Simulation summary

When the (P_Si + O_i) complex in β-silicon nitride (total magnetization (μB): 0 for q = +1, 1 for q = 0, metastable minimum for q = +1) is calculated with DFT (r2SCAN) (remark: it has rearranged away from the named sites; the pair isn't bound at some charges; one charge would lose its carrier to a band; such values missed their lab check), the reorganization energy in charge state 0, from the optimized geometry of charge state +1 is 3.83 eV.
We ran DFT (PBEsol) on the 8-formula-unit SrTiO3 perovskite supercell with 4 Bi substituted for Sr and 4 Sc for Ti (one SQS supercell, zero stress, Cc symmetry, apc ≤ bpc ≤ cpc) (remark: not checked against measurements) and found that its lattice parameter along the a axis is 3.967 Å, its unit cell parameter b is 3.998 Å, its cell length c is 3.998 Å, its volume per formula unit is 63.41 Å³, its average M–X–M angle between connected octahedra is 157.1 deg and its max. cell-angle deviation from 90° is 0.4 deg.
When the H-transfer step AlH3(N(CH3)3)* → AlH2(N(CH3)3)* + H* on Rh(111) carrying 6.0 preadsorbed Cl per nm² (1.01 nm² surface supercell) is calculated with harmonic transition-state theory on rev-vdW-DF2 (remark: this method missed its lab check on clean surfaces' barriers; an adsorbed state may be short-lived; it may split as it lands; the saddle has no imaginary mode on a rigid slab; the saddle is mainly another motion than the bond's breaking; may be too fast, as any rise to the separated fragments isn't counted), the decadic logarithm of the forward rate coefficient in s⁻¹ at 200 °C is 12.3, the decadic logarithm of the forward rate coefficient in s⁻¹ at 300 °C is 12.3 and the decadic logarithm of the forward rate coefficient in s⁻¹ at 400 °C is 12.3.
We ran PBE0-D3(BJ)//ωB97X-D3(BJ) on gaseous BCl2(NiPr2) (name: dichloro(diisopropylamino)borane) and found that its vertical ionization energy is 8.97 eV.
We ran HSE06 on r2SCAN geometries on an O atom (neighbours Ga at 1.83 Å (which has 3 O), Ga at 1.87 Å (4 O), Zn at 2.12 Å (4 O); 2.51 Å from the defect) at an O vacancy holding one H (charge 0; as H on metal; the missing O was bonded to 1 In, 1 Ga and 2 Zn; nearest metals Zn at 2.0 Å, Zn at 2.0 Å, Ga at 2.5 Å, In at 2.6 Å and Ga at 3.3 Å) in amorphous InGaZnO4 (remark: a learned potential made the glass; this form is never the stable one in HSE06) and found that its local s spin magnetization inside the PAW sphere is 0.007 electrons and its l = 1 projected spin population in the atom's PAW augmentation sphere is 0.079 electrons.
We ran HSE06-D3(BJ)//r2SCAN+rVV10 with a ωB97M-V cluster correction on the etch step (*Ge)GeF3 + Br(g) → *Ge• + GeBrF3(g) (Br• breaking the last Ge-Ge back bond; once the site has reacted with 2 F2) on Ge(100)-(2×1), with one F on each dimer atom (1.28 nm² cell) (remark: r2SCAN+rVV10 missed its lab check on barriers; a barrierless path may exist; any barrier to the etchant's arrival is left out; its electronic state is in doubt; other bonds change too; semilocal DFT tends to lower or remove radicals' barriers; the saddle covers only a later part of the step; the saddle covers only part of the step) and found that its reverse activation energy from the adsorbed products is 0.50 eV.
When Cl on C's site next to vanadium (V, which isn't a vacancy) on Si's site in 4H-SiC (space group P63mc) (4H polytype, charge 0, spin 1, on the quasi-cubic site of C and the quasi-cubic site of Si, about Cs symmetry, nucleus: Cl with 2 Si at 2.23 to 2.24 Å and 1 V at 2.35 Å, part of the defect, 2.35 Å from the atom with the most spin) is calculated with hybrid DFT (HSE06) (remark: the isotropic part lacks core polarization; in a test radical the isotropic part was over 25% off the all-electron value), the isotropic part of the ³⁵Cl hyperfine interaction is -2.86 MHz and the ³⁵Cl dipolar hyperfine constant T (A∥ = a_iso + 2T) is -0.99 MHz.
When N2O on Ru(0001) with 3.1 Me-amd nm⁻² preadsorbed (1.59 nm² cell, Me-amd: N,N'-dimethylacetamidinate) is calculated with rev-vdW-DF2 (remark: this method missed its lab check on clean surfaces; an adsorbed state may be short-lived; the clean surface's cell may differ in width), the adsorption energy difference from the bare surface (positive if weaker) is 0.02 eV.
We ran G0W0@ωB97X-D3(BJ)//ωB97X-D3(BJ) on gaseous GaCl3(NCMe) (name: (acetonitrile)trichlorogallium) (remark: not checked against measurements) and found that its vertical ionization energy from occupied level 14 (counted from the HOMO, degenerate levels as one) is 27.2 eV and its vertical ionization energy from occupied level 15 (counted from the HOMO, degenerate levels as one) is 31.0 eV.
We ran DFT (r2SCAN) on Sb on Ga's site in zinc-blende GaSb (space group F-43m) (charge +2) (remark: such values missed their lab check, which had only other elements; one k-point can split like atoms by about 0.3 eV) and found that its initial-state chemical shift of the antimony 3d binding energy for one atom 0.0 Å from the centre of the defect, referenced to the perfect lattice is 1.72 eV, its initial-state EB(defective) − EB(pristine) for Sb 3d, averaged over 4 atoms 2.8 Å from the defect center is 0.90 eV and its initial-state EB(defective) − EB(pristine) for Ga 2p, averaged over 11 atoms 4.4 Å from the defect center is 0.43 eV.
When polar Pca2₁ Hf0.5Zr0.5O2 with cation-site fractions of 6.25% La and 6.25% Ta ((001) film, εxx = εyy = +2%, single SQS cell (Hf14Zr14La2Ta2O64), lowest unconstrained switching pathway found, 32 f.u. switched) is calculated with r2SCAN+rVV10, the volume per cation at the transition state is 35.39 Å³ and the calculated VBM–CBM gap (at the transition state) is 4.23 eV.
When a freestanding 1.09-nm-thick (111)-oriented thin film of triniobium aluminide (space group Pm-3n) (15 atomic layers, Al-terminated on both sides, T = 300 K, transport along [1-21]) is calculated with PBEsol + non-self-consistent spin-orbit coupling on rescaled r2SCAN geometries (remark: not checked against measurements), the ballistic-limit G/W is 3.21 G₀/nm, the ballistic conductance per unit area is 0.230 ×10¹⁵ S/m², the ratio of ballistic conductance per cross-sectional area to that of the bulk is 0.245 and the conductivity normalised by its bulk value at the same constant τ is 0.112.
We ran PBEsol on r2SCAN geometries on vacancy-mediated tantalum diffusion in tungsten (space group Pm-3n) (on the W sublattice, in a pair with one W vacancy) (remark: the same calculation in r2SCAN missed its lab check on differences between solutes) and found that its intrinsic diffusion activation energy (equilibrium vacancies) is 6.69 eV and its extrinsic diffusion activation energy (fixed vacancy concentration) is 2.94 eV.
When an Ag_Ga center in alpha-gallium nitride (charge -1, spin 1/2, about C3v symmetry, nucleus: Ga with 4 N at 1.95 to 1.96 Å, 7.3 Å from the atom with the most spin) is calculated with hybrid DFT (HSE06), the nuclear quadrupole coupling constant (NQCC) of gallium-69 is -0.51 MHz, the ∫(ρ↑ − ρ↓) dV over the atom's Voronoi cell is 0.002 electrons, the integrated s spin density inside the atomic PAW sphere is 0.001 electrons and the local p-channel spin population (PAW-sphere projection) is 0.001 electrons.
When the aqueous equilibrium [La(C2H5O7P2)(H2O)5] ⇌ [La(C2H4O7P2)(H2O)5]⁻ + H⁺ (ligand, in any protonation state: 1-hydroxyethane-1,1-diphosphonate) is calculated with PBE0-D3(BJ)/SMD//B3LYP-D4 with no outer waters and a literature proton hydration energy (remark: the same calculation in ωB97M-V/SMD missed its lab check; the method's mean absolute error on like measurements is 4.1 log units), the acidity constant pK_a at 25 °C is 11.9.
We ran DFT (r2SCAN) on an O atom (bonded to 4 Ga; 3.61 Å from the defect) at an O vacancy holding two H (charge 0; as two H on metals; the missing O was bonded to 3 Ga; nearest metals Ga at 1.9 Å, Ga at 1.9 Å, Ga at 2.1 Å, Ga at 3.1 Å and Ga at 3.6 Å) in amorphous indium-gallium oxide (1:5 In:Ga) (remark: such values missed their lab check; a learned potential made the glass) and found that its ¹⁷O QCC (C_Q) is -3.14 MHz and its electric field gradient asymmetry parameter is 0.49.